Simulation summary

Compound, System, Functional, Remark, Result
"(0001) surface of wurtzite CoO bearing 5.7 bridging OH groups per square nanometre, representing cobalt native oxide", "reaction Mo(cht)(CO)3 → Mo(cht)(CO)2* + CO (Mo(cht)(CO)3 = tricarbonyl(cycloheptatriene)molybdenum), surface cell area 1.40 nm²", optB88-vdW//r2SCAN+rVV10, "r2SCAN+rVV10 missed its lab check on barriers; an approximate top, which may be no true saddle; the saddle may be that of another motion; this method nearly closes the oxide's gap", transition-state energy referenced to the reactants at infinite separation -0.67 eV
"amorphous HfO2 with 6.7 OH per nm², carrying the product of O-H* + Ru(cymene)(chd) → O-Ru(cymene)(chd·H)*", "reaction Ru(cymene)(chd·H)* + H2 → Ru(chd·H)(H2)* + cymene (with the co-reactant's H-H bond parted), 1.19 nm² cell, gas at 10 Pa", transition-state theory on HSE06-D3(BJ)//r2SCAN+rVV10, not checked against measurements; a lower path may exist; a structure isn't fully relaxed; crowded by its periodic images; one patch of a glass that a learned potential made; the saddle may be that of another motion; with estimated vibrations, "log10(r_net / s⁻¹) per site at 150 °C, competing reactions neglected -9.6; log10(r_net / s⁻¹) per site at 250 °C, competing reactions neglected -7.0; log10(r_net / s⁻¹) per site at 350 °C, competing reactions neglected -5.2; log10(r_net / s⁻¹) per site at 450 °C, competing reactions neglected -3.9"
a-SiO2 (4.1 OH/nm²), "H2O adsorbed on a full inhibitor layer of trimethoxy(phenyl)silane (bound by SiPh(OMe)3 + H* → SiC8H11O2* + CH4O; 2.1 per nm²), surface cell area 1.45 nm²", transition-state theory on HSE06-D3(BJ)//r2SCAN+rVV10, r2SCAN+rVV10 missed its lab check on layers' densities and losses; one patch of a glass that a learned potential made; the slab has a lower form, "Arrhenius desorption activation energy of the intact molecule at 250 °C 0.53 eV; 150 °C rate constant for desorption as the intact molecule, as log10(k/s⁻¹) 10.1; 250 °C rate constant for desorption as the intact molecule, as log10(k/s⁻¹) 11.4; 350 °C rate constant for desorption as the intact molecule, as log10(k/s⁻¹) 12.2; 450 °C rate constant for desorption as the intact molecule, as log10(k/s⁻¹) 12.8"
"disordered RuO2 layer on Ru(0001), with 3.8 OH per nm² (a model of ruthenium's native oxide)", "reaction C3H9OSi* + H2O → C3H10OSi + OH* at a full inhibitor layer of (dimethylamino)trimethylsilane (bound by SiMe3(NMe2) + H* → SiC3H9* + C2H7N; 2.5 per nm²), 1.57 nm² surface unit cell, gas-phase pressure of 10 Pa", transition-state theory on rev-vdW-DF2//r2SCAN+rVV10, r2SCAN+rVV10 missed its lab check on layers' densities and losses; a higher saddle may lie on the way; a structure isn't fully relaxed; its electronic state is in doubt; one patch of a glass that a learned potential made, base-10 logarithm of the reverse rate coefficient in s⁻¹ at 250 °C 12.9
Cu(110) (clean surface), "bis(ethylcyclopentadienyl)ruthenium adsorbed, 1.08 nm² surface unit cell, gas-phase pressure of 10 Pa", transition-state theory on optB88-vdW//r2SCAN+rVV10, not checked against measurements; crowded by its periodic images, "log10(equilibrium coverage) of the molecularly adsorbed species at 250 °C, as a fraction of sites and with reactions neglected -3.1"
amorphous Al2O3 with no terminating surface groups, "reaction [C6H6N]* + HfCl4 → Cl* + [C6H6N]HfCl3 at a full inhibitor layer of aniline (bound by aniline → C6H6N* + H*; 2.7 per nm²), less one molecule per cell,, surface cell area 1.11 nm²", rev-vdW-DF2//r2SCAN+rVV10, not checked against measurements; one patch of a glass that a learned potential made, "reaction energy to the fully separated products, referenced to the separated reactants 0.34 eV"
Si(100) (2×1) reconstructed surface with every dimer atom capped by one Cl, "reaction Hf(MeCp)2Me(OMe) → HfC13H17O(Cl)* + CH3* (in which the surface's Si-Cl bond parts, with what it took from the surface in brackets; Hf(MeCp)2Me(OMe) = methoxo(methyl)bis(methylcyclopentadienyl)hafnium), 1.18 nm² surface unit cell, gas-phase pressure of 10 Pa", transition-state theory on optB88-vdW//r2SCAN+rVV10, "r2SCAN+rVV10 missed its lab check on sticking probabilities; a product has no bond to the surface, and might desorb; with estimated vibrations", "log10(r_net / s⁻¹) per site at 150 °C, competing reactions neglected -14.2; log10(r_net / s⁻¹) per site at 250 °C, competing reactions neglected -12.0; log10(r_net / s⁻¹) per site at 350 °C, competing reactions neglected -10.5; log10(r_net / s⁻¹) per site at 450 °C, competing reactions neglected -9.4"
(0001)-oriented hexagonal La2O3 with a hydroxyl-terminated surface carrying 10.0 OH sites per nm², "reaction [C4H9S]* + MoCl5 → Cl* + [C4H9S]MoCl4 at a full inhibitor layer of butanethiol (bound by BuSH + OH* → C4H9S* + H2O; 5.8 per nm²), 1.20 nm² surface unit cell, gas-phase pressure of 10 Pa", transition-state theory on HSE06-D3(BJ)//r2SCAN+rVV10, "not checked against measurements; a higher saddle may lie on the way; an unconfirmed saddle; its electronic state is in doubt; other bonds change too; the slab has a lower form; the surface has many forms, and lower ones may exist; with estimated vibrations", base-10 logarithm of the reverse rate coefficient in s⁻¹ at 400 °C -12.9
Mo(110) (clean surface), "reaction MoOF4 → MoOF3* + F* at a full inhibitor layer of acetic acid (bound by AcOH → C2H3O* + O* + ½ H2; 3.9 per nm²), surface cell area 1.54 nm²", optB88-vdW//r2SCAN+rVV10, not checked against measurements, ΔE_rxn (separated reactants → adsorbed products) -1.43 eV
a-WO3 with 4.1 OH/nm² (W native oxide model), "reaction O-H* + Ru(EtCp)(dmpd) → O-Ru(dmpd)* + EtCpH (Ru(EtCp)(dmpd) = (2,4-dimethylpentadienyl)(ethylcyclopentadienyl)ruthenium), surface cell area 1.46 nm²", optB88-vdW//r2SCAN+rVV10, not checked against measurements; one patch of a glass that a learned potential made, "ΔE_rxn (separated reactants → adsorbed products) -0.77 eV; reaction energy to the fully separated products, referenced to the separated reactants 0.04 eV; desorption energy of the gaseous by-product 0.81 eV"
clean TiN(100), "reaction C8H17S* + H2 → OctSH + H* at a full inhibitor layer of 1-octanethiol (bound by OctSH → C8H17S* + ½ H2; 5.6 per nm²), 1.78 nm² surface unit cell, gas-phase pressure of 10 Pa", transition-state theory on rev-vdW-DF2//r2SCAN+rVV10, r2SCAN+rVV10 missed its lab check on layers' densities and losses; a higher saddle may lie on the way, base-10 logarithm of the reverse rate coefficient in s⁻¹ at 250 °C 12.6; log10 of the reactive sticking coefficient at 250 °C -16.1
W(110) (clean surface), "reaction C9H13O3Si* + H2O → SiPh(OMe)3 + OH* at a full inhibitor layer of trimethoxy(phenyl)silane (bound by SiPh(OMe)3 → SiC9H13O3* + ½ H2; 1.3 per nm²), 1.48 nm² surface unit cell, gas-phase pressure of 10 Pa", transition-state theory on rev-vdW-DF2//r2SCAN+rVV10, r2SCAN+rVV10 missed its lab check on layers' densities and losses; a higher saddle may lie on the way; crowded by its periodic images; includes a rearrangement of the surface; some of the layer's molecules broke further as it was packed; the loss may only thin the layer, "log10(r_net / s⁻¹) per site at 150 °C, competing reactions neglected -14.9; log10(r_net / s⁻¹) per site at 250 °C, competing reactions neglected -7.9; log10(r_net / s⁻¹) per site at 350 °C, competing reactions neglected -4.6; log10(r_net / s⁻¹) per site at 450 °C, competing reactions neglected -2.6"
"(100)-oriented Si substrate (2×1, every dimer atom bonded to one Cl) relative to an amorphous SiO2 substrate (4.1 OH/nm²)", "initial uptake of Si3H8 with no inhibitor, p_precursor = 10 Pa", transition-state theory on ωB97M-V//r2SCAN+rVV10 (no better than guessing on published processes), "r2SCAN+rVV10 missed its lab check on sticking probabilities; first steps on ideal surfaces, not a film's selectivity; one patch of a glass that a learned potential made; the slab has a lower form; this approach missed its lab check on selectivity; uptake on Cl-terminated Si is rough", log10(uptake rate on Cl-terminated Si / uptake rate on SiO2) at 400 °C -1.2; log10(uptake rate on Cl-terminated Si / uptake rate on SiO2) at 500 °C -1.1; log10(uptake rate on Cl-terminated Si / uptake rate on SiO2) at 600 °C -1.0
bare WC(0001) with W termination, "reaction MoO2Cl2 → MoO2Cl* + Cl* at a full inhibitor layer of aniline (bound by aniline → C6H6N* + ½ H2; 3.4 per nm²), less one molecule per cell,, 0.88 nm² surface unit cell, gas-phase pressure of 10 Pa", transition-state theory on r2SCAN+rVV10, not checked against measurements; an upper limit; the layer has a lower form; with estimated vibrations, "log10(r_net / s⁻¹) per site at 250 °C, competing reactions neglected 4.2; log10(r_net / s⁻¹) per site at 400 °C, competing reactions neglected 4.2; log10(r_net / s⁻¹) per site at 550 °C, competing reactions neglected 4.1"
Ru(0001) (clean surface), "reaction Hf(NMe2)4 → Hf(NMe2)3* + NMe2* (Hf(NMe2)4 = tetrakis(dimethylamido)hafnium) at a full inhibitor layer of benzenethiol (bound by PhSH → C6H5S* + ½ H2; 1.9 per nm²), surface cell area 1.57 nm²", r2SCAN+rVV10, "not checked against measurements; an unconfirmed saddle; the inhibitors move aside, over an unknown barrier", "transition-state energy referenced to the reactants at infinite separation 0.93 eV; activation energy Ea referenced to the adsorbed state 1.83 eV; transition-state energy difference between the inhibited and uninhibited surfaces (inhibited − uninhibited, each at its best site) 4.13 eV"
"Ge(100)-(2×1), with one H on each dimer atom", "reaction PH2(tBu) → PH2* + tBu* (PH2(tBu) = (tert-butyl)phosphine), 1.28 nm² cell", r2SCAN+rVV10, -, P–Ge separation at the saddle point for the bond that forms 2.38 Å; C–Ge separation at the saddle point for the bond that forms 2.84 Å; dTS(P–C) of the bond cleaved in the reaction 2.83 Å; lower bound on the magnitude of the imaginary vibrational frequency at the transition state 172 1/cm
Co(0001) (clean surface), "MoO2Cl2 adsorbed on a full inhibitor layer of butylphosphonic acid (bound by BuPO3H2 → PC4H10O3* + ½ H2; 5.4 per nm²), surface cell area 1.47 nm²", r2SCAN+rVV10, -, "closest Mo···H contact, Mo of the molecule to H of an inhibitor 3.05 Å; height of the precursor's Mo relative to the undisturbed layer's topmost non-H atom 2.9 Å; Bader charge of the adsorbate -0.22 e"
"amorphous Si3N4 with 4.3 NH2 and 4.3 NH per nm², carrying the product of N-H* + Ru(cymene)(chd) → N-Ru(cymene)(chd·H)*", "reaction Ru(cymene)(chd·H)* + H2 → RuH(cymene)(chd·H)* + H* (with that H on an atom that held the fragment), 1.16 nm² surface unit cell, gas-phase pressure of 10 Pa", transition-state theory on ωB97M-V//r2SCAN+rVV10, "not checked against measurements; a lower path may exist; its edge-sharing tetrahedra may be unusually reactive; one patch of a glass that a learned potential made; the product can fall back, so it assumes a further step that takes 1 s; the reference surface relaxed to a lower form; the slab has a lower form; the surface rearranged as it relaxed; with estimated vibrations", "log10(r_net / s⁻¹) per site at 150 °C, competing reactions neglected -11.6; log10(r_net / s⁻¹) per site at 250 °C, competing reactions neglected -11.5; log10(r_net / s⁻¹) per site at 350 °C, competing reactions neglected -11.5; log10(r_net / s⁻¹) per site at 450 °C, competing reactions neglected -11.5"
bare Pt(111), "reaction C4H7O* + H2O → butanal + OH* at a full inhibitor layer of butanal (bound by butanal → C4H7O* + ½ H2; 5.4 per nm²), 1.67 nm² cell, gas at 10 Pa", transition-state theory on rev-vdW-DF2//r2SCAN+rVV10, r2SCAN+rVV10 missed its lab check on layers' densities and losses, "activation energy of the reaction from the adsorbed state, from the local Arrhenius slope at 250 °C 1.48 eV; log10 of the rate constant from the adsorbed state in s⁻¹ at 250 °C -2.1; base-10 logarithm of the reverse rate coefficient in s⁻¹ at 250 °C 7.4; log10 of the reactive sticking coefficient at 250 °C -18.4"
amorphous TiO2 surface with an OH density of 4.1 nm⁻² and chemisorbed O-Mo(PhEt)(PhEt·H)* formed when Mo(PhEt)2 reacts at O-H* with H transferred to one ethylbenzene ligand, "H2 adsorbed, surface cell area 1.46 nm²", transition-state theory on rev-vdW-DF2//r2SCAN+rVV10, not checked against measurements; one patch of a glass that a learned potential made; the precursor's own reaction is doubtful, "150 °C rate constant for desorption as the intact molecule, as log10(k/s⁻¹) 12.2; 250 °C rate constant for desorption as the intact molecule, as log10(k/s⁻¹) 12.2; 350 °C rate constant for desorption as the intact molecule, as log10(k/s⁻¹) 12.2; 450 °C rate constant for desorption as the intact molecule, as log10(k/s⁻¹) 12.2"
"CoSi2(111) terminating in a Si-Co-Si sandwich layer, without adsorbates", "reaction [C6H6N]* + MoCl5 → Cl* + [C6H6N]MoCl4 at a full inhibitor layer of aniline (bound by aniline → C6H6N* + H*; 3.6 per nm²), 1.10 nm² surface unit cell, gas-phase pressure of 10 Pa", transition-state theory on r2SCAN+rVV10, "not checked against measurements; an unconfirmed saddle; the adsorbed precursor is ionized, so this holds only at about one per cell; with estimated vibrations", log10 of the frequency factor for reaction of the adsorbed molecule in s⁻¹ at 400 °C 11.2; log10 of the rate constant from the adsorbed state in s⁻¹ at 400 °C -0.8
Rh(111) (clean surface), "reaction HfCl4 → HfCl3* + Cl* at a full inhibitor layer of (dimethylamino)trimethylsilane (bound by SiMe3(NMe2) → SiC5H14N* + ½ H2; 2.0 per nm²), less one molecule per cell,, surface cell area 0.99 nm²", optB88-vdW//r2SCAN+rVV10, not checked against measurements; its electronic state is in doubt; r2SCAN+rVV10's magnetism here may be an artefact, "transition-state energy referenced to the reactants at infinite separation -1.81 eV; activation energy Ea referenced to the adsorbed state 0.22 eV; transition-state energy difference between the inhibited and uninhibited surfaces (inhibited − uninhibited, each at its best site) 0.10 eV; ΔE_rxn (separated reactants → adsorbed products) -2.42 eV"
OH-terminated wurtzite ZnO(0001) with a bridging hydroxyl density of 5.6 nm⁻², "reaction O-[C3H9Si]* + Hf(NMe2)4 → O-Hf(NMe2)3* + [C3H9Si]NMe2 (Hf(NMe2)4 = tetrakis(dimethylamido)hafnium) at a full inhibitor layer of (dimethylamino)trimethylsilane (bound by SiMe3(NMe2) + H* → SiC3H9* + C2H7N; 2.8 per nm²), less one molecule per cell,, surface cell area 1.44 nm²", r2SCAN+rVV10, an unconfirmed saddle; the polar slab has an unscreened field, q_Bader of the reacting O atom at the transition state -1.37 e; q_Bader of the reacting Si atom at the transition state 2.99 e; q_Bader of the reacting Hf atom at the transition state 2.59 e; q_Bader of the reacting N atom at the transition state -1.43 e